compound; space group; case; functional; remark; specific surface energy [J m-2]
Cu9Al27BiAs17Se18; Pmm2; (001) surface; r2SCAN; may be polar; 0.5
Sc5SbTe5; C2/m, no. 12; (101) slab; r²SCAN+rVV10; -; 0.6
Ru5Si3 (ruthenium silicide); Pbam, no. 55; (041) slab; PBEsol; -; 2.4
Ni2VTe3 (nickel vanadium telluride); P21/m, no. 11; (10-1) slab; r2SCAN; -; 0.1